Simulation summary

GGA-PBEsol run on Al2HfN4Zn in No. 121 (remark: doubtful) finished: hole effective mass (harmonic mean over directions) = 2.097 m_e
GGA-PBEsol run on Al3N5Sc2 in No. 44 finished: formation enthalpy = -1.49 eV atom⁻¹